Simulation summary

According to DFT (r2SCAN), NbPd (P4/mmm, #123) (remark: metallic, and in good metals electrons carry most of the heat) has a bulk over shear modulus of 2.84, a longitudinal sound speed of 5.41 km/s, a transverse sound speed of 2.65 km/s, a mean sound speed of 2.97 km/s, a Debye temperature of 351 K and a minimum lattice thermal conductivity of 0.93 W/(m K).

According to DFT (r2SCAN), SrGa3Al4 (P4/mmm, #123) has a bulk modulus of 65 GPa.

At the DFT (r2SCAN) level, Pt4GaAl (Cmcm, #63) shows an absorption of a small sphere in water (400 to 700 nm) of 14 μm²/μm³ and an absorption of a small sphere in water (700 to 1350 nm) of 4.4 μm²/μm³.

At the DFT (r2SCAN) level, SrPbBi2TiNb2O12 (I4mm) shows an electron density of states mass of 0.89 m_e, an effective density of conduction states at 300 K of 2.1e+19 per cm³, a distance to the next conduction band of 0.16 eV, a hole mass of 1.0 m_e, a hole density of states mass of 2.3 m_e and an effective density of valence states at 300 K of 8.6e+19 per cm³.

According to DFT (r2SCAN), MgCuIn2 (Cmcm, #63) has a quadrupole coupling size (Cu) of 2.59 MHz, a highest NQR line (Cu) of 1.41 MHz, a field gradient Vzz (In) of 3.73 ×10²¹ V/m², a field gradient's asymmetry (In) of 0.62, a quadrupole coupling size (In) of 69.6 MHz and a highest NQR line (In) of 11.2 MHz.

At the DFT (r2SCAN) level, LiBF4·H2O (Pnna) shows a mean Bader charge (Li) of 0.92 e, a mean Bader charge (H) of 0.62 e, a mean Bader charge (B) of 2.52 e, a mean Bader charge (O) of -1.23 e and a mean Bader charge (F) of -0.86 e.

At the r2SCAN+rVV10 level, Mg(HSeO3)2·4H2O (C2/c, #15) shows a hole mass (along b) of 31 m_e, a hole mass (at 10° from c) of 36 m_e and a hole mass (at 10° from the normal to the bc plane) of 49 m_e.

According to DFT (r2SCAN), dipotassium hexafluorozirconate (K2ZrF6) (C2/c, #15) has a mean Bader charge (K) of 0.90 e, a mean Bader charge (Zr) of 2.88 e and a mean Bader charge (F) of -0.78 e.

According to DFT (r2SCAN), Mg6In5Ge (P2/m, #10) has a volume of 22.1 Å³/atom.

At the DFT (r2SCAN) level, Pt6Bi2P (C2/m, #12) shows a mean Bader basin volume (Pt) of 18.5 Å³, a mean Bader basin volume (Bi) of 19.6 Å³ and a mean Bader basin volume (P) of 11.5 Å³.

At the DFT (r2SCAN) level, YCrPaO6 (P312) shows a hole mass (in the ab plane) of 6.7 m_e and a hole mass (along c) of 24 m_e.

At the DFT (r2SCAN) level, Fe5Al3 (Im-3m) shows a plasma frequency of 5.03 eV, a rms Fermi velocity of 3.81 ×10⁵ m/s, a resistivity times mean free path of 9.58 ×10⁻¹⁶ Ω m² and a spin polarisation of current of 56 %.